{"compound": "Cd2HgZnS4", "space_group": "R3m", "system": "+3% uniaxial strain along [1-100]", "method": "HSE06", "computed E_g (direct) [eV]": 1.493, "strain energy E_s [meV/atom]": 3.855, "longitudinal stress in uniaxial tension (+) or compression (−) [GPa]": 1.741}
{"compound": "PtSe8SnZr2", "space_group": "P3m1", "method": "rVV10", "cell volume per atom [Å3/atom]": 25.2}